Calculated properties

Formula	Symmetry	System	Method	Result
ordered In0.5Al0.5N	Cm	+1.5% uniaxial strain parallel to [100]	RPBE	energy relative to the unstrained cell 1.811 meV/atom; uniaxial stress, positive in tension 2.986 GPa
MgSiNSb	P3m1	+2% uniaxial strain parallel to [0001]	RPBE	energy relative to the unstrained cell 2.065 meV/atom; uniaxial stress, positive in tension 1.538 GPa
In5Ga2PAs6	R3m	+0.75% biaxial strain in the (0001) plane	SevenNet-0 (machine-learned potential)	energy relative to the unstrained cell 0.876 meV/atom; mean in-plane stress, positive in tension 0.663 GPa
Cd5ZnP2BiAs	Amm2	(001)-plane biaxial strain: +3%, cell clamped out of plane	MACE-MPA-0 (machine-learned potential)	energy relative to the unstrained cell 9.276 meV/atom; mean in-plane stress, positive in tension 1.694 GPa
Hf2SnSiO8	I-4m2	biaxial ε_∥ = +2%, (001) plane	DFT-LDA	energy relative to the unstrained cell 10.17 meV/atom; mean in-plane stress, positive in tension 7.097 GPa
MgS (magnesium sulfide)	P63mc	-1.5% uniaxial deformation along [1-100], cell otherwise fixed	MACE-MPA-0 (machine-learned potential)	energy relative to the unstrained cell 1.384 meV/atom; uniaxial stress, positive in tension -1.280 GPa
ordered Hf0.5Zr0.5Se2	P-3m1	biaxial ε_∥ = +0.75%, (0001) plane	PET-OMat-S+D3(BJ) (machine-learned potential)	energy relative to the unstrained cell 1.157 meV/atom; mean in-plane stress, positive in tension 0.999 GPa
cubic SrTiO3	Pm-3m	+1% uniaxial strain along [111]	DFT-LDA	energy relative to the unstrained cell 1.056 meV/atom; uniaxial stress, positive in tension 2.936 GPa
Zr-Al-Pb-Sn compound Zr10AlPb6Sn	P-31m	+1.5% uniaxial strain parallel to [11-20]	MACE-MPA-0 (machine-learned potential)	energy relative to the unstrained cell 2.528 meV/atom; uniaxial stress, positive in tension 2.317 GPa
Y2GeSiO7	Cm	-0.5% uniaxial strain parallel to [001]	SevenNet-l3i5+D3(BJ) (machine-learned potential)	energy relative to the unstrained cell 0.103 meV/atom; uniaxial stress, positive in tension -0.501 GPa
3R-AgNiO2	R-3m	-2.4% uniaxial deformation along [11-20], cell otherwise fixed	PET-OMat-S (machine-learned potential)	energy relative to the unstrained cell 3.266 meV/atom; uniaxial stress, positive in tension -3.590 GPa
WMo2N3 (tungsten molybdenum nitride)	C2/m	+2.4% uniaxial deformation along [001], cell otherwise fixed	SevenNet-0 (machine-learned potential)	energy relative to the unstrained cell 14.42 meV/atom; uniaxial stress, positive in tension 18.40 GPa